DFT results

Compound & Symmetry & System & Theory & Result \\
\hline
cubic RuV$_2$Ti & No. 216 & (110) surface plane, 10.6 Å film & DFT (r2SCAN) & specific surface energy 2.61 J m⁻² \\
trigonal SnAlO$_3$ & No. 162 & (10-11) surface plane, 10.8 Å film & DFT (PBEsol) & ionization energy 6.70 eV \\